Calculated properties

* acetone adsorbed on Mo(110), with half a layer of O in threefold hollows (2×1), molecular adsorbate, areal density 0.89 nm⁻²: rev-vdW-DF2 shortest bond from adsorbate O to surface Mo 2.18 Å
* the gas-phase ion-pair formation e⁻ + TaCl4(NH2) → TaCl4⁺ + NH2⁻ + e⁻: r2SCAN-D4//ωB97X-D3(BJ) (remark: not checked against measurements) thermochemical threshold energy at 0 K 10.09 eV
* titanium (P63/mmc, No. 194), randomly placed P atoms on Ti sites, c = 12.0/100 per lattice site: PBEsol (remark: the lattice partly rebuilt itself on relaxing; a cell changed shape, which a film might not allow) shortest distance from P to the nearest P 2.81 Å, shortest distance from P to the nearest Ti 2.34 Å, shortest distance from Ti to the nearest Ti 2.43 Å
* amorphous InGaZnO4 of low density (4.75 g/cm³), Ga atom (bonded to 4 O at 1.82 to 1.85 Å), defect-free, quenched sample 6: r2SCAN (remark: such values missed their lab check; a learned potential made the glass) quadrupole coupling C_Q of ⁷¹Ga 10.1 MHz, field-gradient asymmetry η 0.54
* gas-phase dissociation SeH(NHMe) → Se(NHMe) + H: CCSD(T)//ωB97X-D3(BJ) (remark: not checked against measurements) bond dissociation energy at 0 K 2.80 eV
* Si3≡Si• dangling bond near the HfO2/Si(001) interface, 0.7 Å into the Si from interface 2, the lower (001) face of Si against HfO2, total charge 0, reaction: Si• + HCl → Si-Cl + H: r2SCAN+rVV10 (remark: one path at one site in one model; the released atom ends up bonded, not free; not checked against measurements) forward barrier 0.04 eV
* α-quartz silicon(IV) oxide (P3221, No. 154), pair made of a boron dopant on a silicon site and a phosphorus dopant on a silicon site (BSi–PSi), defect charge +1, electron spin 1/2, point symmetry ~C1: r2SCAN on HSE06 geometries net spin on all the B atoms -0.02 electrons, net spin on all the O atoms 1.03 electrons, net spin on all the P atoms 0.00 electrons, net spin on all the Si atoms -0.01 electrons
* dissociation of cyclo[CH(SiH2)CHCHCHCH]* into cyclo[CH(SiH)CHCHCHCH]* and H* on the Si-terminated PtSi(011) surface (axes b < a < c): RPBE//rev-vdW-DF2 (remark: the barrier may be too low, as DFT didn't follow the whole path) activation barrier from the adsorbed reactant 0.73 eV
* N on O's site in amorphous In-Ga oxide (In:Ga = 1:5), at an O site originally bonded to Ga at 1.89 Å, Ga at 1.93 Å, Ga at 2.06 Å, Ga at 2.28 Å: HISS (remark: a learned potential made the glass; not checked against measurements, and a related check on crystals missed; one site in one model) reaction energy of filling the O vacancy (negative if favourable) (from ½N2, charge 0 when empty and -1 when filled, Fermi level at the conduction band minimum) -0.64 eV, reaction energy of filling the O vacancy (negative if favourable) (from ½N2, charge +2 when empty and -1 when filled, Fermi level at the conduction band minimum) -0.85 eV
* baddeleyite-type hafnium(IV) oxide, hafnium self-interstitial (Hf(i)), total spin moment of 1 μB in the +1 charge state and 0 μB in the 0 charge state, with a metastable structure in the +1 charge state: HSE06 + one-dimensional multiphonon theory (remark: near or past the s-wave limit, so it only shows fast capture; depends on where the coupling is taken; such values missed their lab check badly, and real capture can be far faster) direct multiphonon capture cross-section at 300 K (electron capture at charge +1) 5.2e-14 cm², direct multiphonon capture cross-section at 150 K (electron capture at charge +1) 7.5e-14 cm², direct multiphonon capture cross-section at 450 K (electron capture at charge +1) 4.4e-14 cm², direct multiphonon capture coefficient at 300 K (electron capture at charge +1) 4.8e-07 cm³/s, activation energy of the capture cross-section near 300 K (electron capture at charge +1) -0.01 eV
* reaction in water of the OH⁻ anion with the silicon nitride model compound Si(OH)3-NHSiH3 to break the Si–N bond, 3 additional explicit water molecules, 1 M etchant, associative mechanism: ωB97M-V/SMD//B3LYP-D4 (remark: this method missed its lab check; ωB97M-V's Si-N barriers are far below those from measured etch rates) gas-phase electronic part of the Gibbs energy barrier at 25 °C 47.2 kJ/mol, continuum solvation part of the Gibbs energy barrier at 25 °C 5.5 kJ/mol, zero-point part of the Gibbs energy barrier at 25 °C -3.5 kJ/mol, thermal enthalpy part of the Gibbs energy barrier at 25 °C -5.4 kJ/mol, entropic (-TΔS) part of the Gibbs energy barrier at 25 °C 13.2 kJ/mol
* intermediate in the aqueous cleavage of the Si-C bond of Si(CH2SiH3)2F-CH2SiH3 (a cluster model of SiC or SiCO) by acid hydrolysis with H3O⁺, 3 further explicit waters, etchant at 1 mol/L, direct path with no adduct; at this point: with the bond whole: B3LYP-D4/C-PCM Si-C distance (bond to the leaving group) 2.008 Å
* bare Si(100), with buckled dimers (p(2×2)), surface Si atom (bonded to 3 Si, and to O of the adsorbate; 0.4 Å below the adsorbate-free surface's top heavy atom) beside reacted CF3COOH (split into C2F3O2 (on Si) and H (on Si)), coverage 0.85 per nm²: PBEsol ΔSCF on r2SCAN+rVV10 geometries (remark: other products may be lower) core-level Si 2p3/2 binding energy (from the vacuum level of the adsorbate-free surface, calibrated to one measured line) 104.87 eV, core-level Si 2p3/2 binding-energy shift (relative to the substrate's own line) 0.53 eV
* the gas-phase dissociative electron attachment e⁻ + Sn(OMe) → Sn + OCH3⁻: r2SCAN-D4//ωB97X-D3(BJ) (remark: not checked against measurements; an atom's spin-orbit lowering may be too small) thermochemical threshold energy at 0 K 1.66 eV
* gaseous ZrOBr⁻, singlet, anion of: bromooxozirconium: PBE0-D3(BJ)//ωB97X-D3(BJ) electronic energy of the triplet relative to the singlet 0.11 eV
* 2-atom Pd cluster on bare NiSi(010), in the setting Pnma, whose b is the shortest axis, putative global minimum, including any reaction with the surface: RPBE (remark: the same calculation in r2SCAN+rVV10 missed its lab check; may include a change of the surface itself; it reacts with the surface, and a lower structure may well be missing; the thin slab distorts; the surface is metastable, as it has a lower form) binding energy per atom against isolated adatoms (positive if bound) 0.01 eV, binding energy per atom against free atoms (positive if bound) 4.04 eV
* amorphous indium gallium zinc oxide with an atomic ratio of In:Ga:Zn = 4:2:3, O atom (bonded to 1 In, 1 Ga and 1 Zn at 1.95 to 2.07 Å), quenched sample no. 6, free of defects: r2SCAN (remark: such values missed their lab check; a learned potential made the glass) quadrupole coupling C_Q of ¹⁷O 3.45 MHz, field-gradient asymmetry η 0.11
* amorphous Si3N4 with surface densities of 4.3 NH2 and 4.3 NH per nm², reaction N-H* + Ru(EtCp)2 → N-Ru(EtCp)* + EtCpH (Ru(EtCp)2 = bis(ethylcyclopentadienyl)ruthenium) at a full inhibitor layer of HCOOH (bound by HCOOH + NH2* → CHO2* + NH3; 4.3 per nm²), less one molecule per cell,, simulation cell cross-section 1.16 nm²: ωB97M-V//r2SCAN+rVV10 (remark: not checked against measurements; its edge-sharing tetrahedra may be unusually reactive; one patch of a glass that a learned potential made; the separated products may be too high; the slab has a lower form) reaction energy (from the separated reactants to the separated products) 2.50 eV
* gas-phase dissociative ionization e⁻ + GaHEt2 → GaEt2 + H⁺ + 2 e⁻: ωB97M-V//ωB97X-D3(BJ) (remark: not checked against measurements) thermochemical threshold energy at 0 K 16.85 eV
* CoCp(CO)2 adsorbed on Ge(100)-(2×1), with one Cl on each dimer atom, molecular adsorbate, areal density 0.78 nm⁻²: r2SCAN+rVV10 shortest nonbonded distance from adsorbate Co to surface Cl 3.33 Å, largest change in Co-C bond length on adsorption 0.043 Å, largest change in C-C bond length on adsorption -0.031 Å
* NH-covered TiN(111) with one group on every site that the next nitrogen layer would occupy, reaction N-H* + SiMe3(NMe2) → N-SiMe3* + HNMe2 (SiMe3(NMe2) = (dimethylamino)trimethylsilane), supercell area 0.93 nm², p_gas = 10 Pa: transition-state theory on rev-vdW-DF2//r2SCAN+rVV10 (remark: not checked against measurements) Arrhenius activation energy of desorption of the gaseous product (250 °C) 0.31 eV, log10 of the rate constant of desorption of the gaseous product in s⁻¹ (250 °C) 12.9
* In3AlAs4 (P-43m), Ru on In's site, an ordered alloy: r2SCAN+rVV10 with HSE06 band edges + a polaron self-interaction correction zero phonon line (hole capture at charge 0) 0.71 eV, relaxation energy (hole capture at charge 0) 0.15 eV, mean phonon energy (hole capture at charge 0) 20 meV, lower bound on the Huang Rhys factor (hole capture at charge 0) 7.5, classical barrier to nonradiative capture (hole capture at charge 0) 0.51 eV, emission width at 300 K (hole capture at charge 0) 0.21 eV
* bare Ru(0001) slab, C atom (bonded to 2 H and 2 C; one of 2 alike) of intact adsorbed butanal, θ = 0.99 nm⁻²: r2SCAN+rVV10 bond length C-H 1.10 Å, shortest bond length C-C 1.51 Å, longest bond length C-C 1.52 Å, height above the adsorbate-free surface's top heavy atom 3.0 Å
* isolated system of one neutral nickel atom and one neutral thallium atom, lowest state found, E(AB) − E(A) − E(B): scalar-relativistic Hartree-Fock (remark: not checked against measurements; lacks spin-orbit coupling, which matters here) interaction energy (1 Å apart) 190.6 eV, interaction energy (1.1 Å apart) 124.1 eV, interaction energy (1.2 Å apart) 81.82 eV, interaction energy (1.3 Å apart) 54.08 eV, interaction energy (1.4 Å apart) 36.06 eV, interaction energy (1.5 Å apart) 24.20 eV
* wurtzite AlN with 33.3% La on the cation sublattice, (0001)-oriented film at +2% biaxial strain, single Al32La16N48 special quasirandom structure: PBEsol (remark: the same calculation in r2SCAN+rVV10 missed its lab check) electromechanical coupling kt² 5.8 %
* gas-phase dissociative ionization e⁻ + GeCl3(StBu) → GeCl2(StBu)⁺ + Cl + 2 e⁻: B2GP-PLYP-D3(BJ)//ωB97X-D3(BJ) (remark: not checked against measurements) thermochemical threshold energy at 0 K 11.05 eV
* the gas-phase reaction SiI3N(CH3)2 → CH3NCH2 + SiHI3: ωB97M(2)//PBE0-D3(BJ) (remark: the same calculation in ωB97M-V missed its lab check on main-group barriers) activation enthalpy at 298 K (one step) 301.9 kJ/mol
* gas-phase reaction In(iPr)Cl2 → InHCl2 + propene: CCSD(T)//PBE0-D3(BJ) (remark: not checked against measurements) activation enthalpy at 298 K (one step) 208.3 kJ/mol
* nickel monoaluminide (Pm-3m, No. 221), free-standing 1.29 nm thick (100) film, 9-atomic-layer slab, Al termination on both surfaces, ordered Cl overlayer adsorbed on the upper one at a coverage of 6.1 atoms/nm², 300 K, current ∥ [010]: RPBE on rescaled r2SCAN geometries (remark: not checked against measurements) ballistic conductance per width 14.9 G₀/nm, ballistic conductance per cross-sectional area 0.881 ×10¹⁵ S/m², ratio to the bulk's ballistic conductance per area 0.912, ratio to the bulk's conductivity (at the same constant relaxation time) 0.793, ratio to the clean film's ballistic conductance (along the same crystal direction) 0.921
* the gas-phase dissociative ionization e⁻ + ZrCl(OMe)2 → Zr(OMe)2 + Cl⁺ + 2 e⁻: r2SCAN-D4//ωB97X-D3(BJ) (remark: not checked against measurements; a ground state's spin is unsure) thermochemical threshold energy at 0 K 18.56 eV
* hafnium silicon selenide (P4/nmm, No. 129), r2SCAN lattice parameters and atomic positions: r2SCAN + Boltzmann transport with a constant mean free path (remark: this method missed its lab check; so anisotropic that a polycrystal's value can lie far from the mean) apparent carrier density from the size of the mean Hall coefficient at 295 K 0.339 ×10²² cm⁻³, Hall mobility at 295 K per nm of mean free path 5.85 cm²/(V s)
* the reaction HN(CH3)2* → N(CH3)2* + H* on Al-terminated RuAl(100): harmonic transition-state theory on RPBE//rev-vdW-DF2 log10 of the forward rate constant in s⁻¹ (200 °C) 4.2, log10 of the forward rate constant in s⁻¹ (300 °C) 5.8, log10 of the forward rate constant in s⁻¹ (400 °C) 6.9, log10 of the backward rate constant in s⁻¹ (300 °C, per site at unit coverages) 4.0, log10 of the reaction probability per collision from the gas (300 °C) -7.8